Al5Ni3PtRu (110) surface [#99], 6.3 Å film; r²SCAN; E_surf 1.74 J/m2
Mg2SrF6 (11-20) surface [#162], 5.2 Å film; PBEsol; E_surf 0.60 J/m2
LaYNi2Ge4 [Amm2], (110) surface, 5.9 Å film; r²SCAN; E_surf 1.19 J/m2
CuAg3 (110) surface [#123], 8.0 Å film; WC; E_surf 1.38 J/m2
Co3Nb (0001) surface [#166], 20.5 Å film; SevenNet-l3i5 (machine-learned potential); E_surf 1.89 J/m2
Sc3ZnAl2 [P4/mmm], (101) surface, 12.5 Å film; N12 (remark: doubtful: it includes the strain energy of another functional's geometry); E_surf 1.77 J/m2
InBi2O4F (010) surface [#12], 3.4 Å film; HSE06; E_surf 0.44 J/m2
AuRhNb (110) surface [#107], 4.7 Å film; HISS (remark: doubtful: it includes the strain energy of another functional's geometry); E_surf 1.68 J/m2